We ran r2SCAN on tetragonal intermetallic NaHg6Tl (P4/mmm, #123) and found that its principal component of the electric field gradient at the thallium site is -1.22 ×10²¹ V/m².
When BaSbS2F (P4/nmm) is calculated with r2SCAN shifted to the HSE06 gap, the real part of the complex refractive index at 589 nm is 2.29.
We ran r2SCAN with spin–orbit coupling on orthorhombic intermetallic Fe5Ni6Zn (Immm, #71) and found that its magnetocrystalline anisotropy constant is 0.34 MJ/m³, its MCA energy is 0.026 meV per magnetic atom and its magnetocrystalline anisotropy field μ₀H_A is 0.54 T.
We ran r2SCAN+rVV10 on Ti3AlN (110) on a Sc4C3 (110) substrate (remark: this method failed a lab check: work of separation) and found that its W_sep is 3.49 J m⁻².
When 1L-PbI2/Rh (110) is calculated with r2SCAN+rVV10 with HSE06 band edges (remark: the sheet didn't stay whole; this method failed a lab check: a barrier's change between two contacts, against spectra), the ΦBn is 0.813 eV.
When Fe2O(SO4)2·7H2O (P-1) is calculated with r2SCAN with spin–orbit coupling, the magnetocrystalline anisotropy constant is 0.035 MJ/m³ and the MCA energy is 0.035 meV per magnetic atom.
We ran r2SCAN+rVV10 on the Au (001)/orthorhombic perovskite-structured LaScO3 (010) interface and found that its interface spacing is 2.22 Å.
When the 197Au Mössbauer spectrum of monoclinic Ba6Au2AsI3 (C2/m, #12) is calculated with r2SCAN+rVV10, the Au quadrupole splitting is 3.01 mm/s, the principal component of the electric field gradient at the gold site is 28.2 ×10²¹ V/m² and the EFG asymmetry parameter η at the Au site is 0.18.